Simulation summary

[RPBE] (010) Ag1 Ca2 Sr1 surface (space group Cmcm, no. 63): DFT-RPBE adsorption energy E_ads of N = -1.23 eV
[RPBE] Cu2InGaO4 (space group P-3m1), (10-10) surface: DFT-RPBE adsorption energy E_ads of N = 2.71 eV
[RPBE] Al1 Zn3 Zr2 (space group Pmm2, no. 25): DFT-RPBE adsorption energy E_ads of N = -1.72 eV
[RPBE] (10-10) Hf4 N3 Si1 surface (space group P63/mmc, no. 194): DFT-RPBE adsorption energy E_ads of N = -1.40 eV
[RPBE] O19 Sc20 (space group I4/m, no. 87): DFT-RPBE adsorption energy E_ads of N = -3.43 eV
[RPBE] (210) P1 Pd1 Sc1 surface (space group Pnma, no. 62): DFT-RPBE adsorption energy E_ads of N = 0.17 eV
[RPBE] (10-17) S2 Sc4 Se1 surface (space group R-3m, no. 166): DFT-RPBE adsorption energy E_ads of N = -2.73 eV
[RPBE] Na2CdSn (space group P63/mmc), (0001) surface (remark: relaxed again to a volume 9% larger than its try's): DFT-RPBE adsorption energy E_ads of N = 2.09 eV
[RPBE] (111) Co2 Ga1 Nb1 surface (space group P4/mmm, no. 123), slab: large: DFT-RPBE adsorption energy E_ads of N = -0.77 eV
[RPBE] (10-11) rhombohedral Y2Fe17 surface (space group R-3m, no. 166): DFT-RPBE adsorption energy E_ads of N = -0.87 eV
[RPBE] (10-14) ordered Hf0.5Ti0.5C surface (space group R-3m, no. 166): DFT-RPBE adsorption energy E_ads of N = -0.06 eV
[RPBE] Sr3In3Al2 (space group Cmcm), (010) surface: DFT-RPBE adsorption energy E_ads of N = -0.18 eV